Computed values

| compound | method | C-I distance in the transition state (breaking bond) [Å] | magnitude of the transition state's imaginary frequency (rigid slab) [cm-1] | net Bader charge on the adsorbate in the transition state [e] | zero-point correction to the forward barrier [eV] |
|---|---|---|---|---|---|
| elementary step CH3I* → CH3* + I* on the Si-terminated (210) surface of TiSi (cell with b < c < a) | rev-vdW-DF2 | 2.66 | 340 | -0.33 | -0.06 |